[r²SCAN] BaO8PdV2 (P-3), +2% biaxial strain in the (11-20) plane: ε(0) = 12.5